Crystal & Theory & BE [eV] \\
\hline
3-fold coordinated fluorine atom in a 2 nm HfO2 dielectric (1.1 nm SiO2 underlayer, +0.2 V dipole) & HSE06 hybrid DFT & 0.000 \\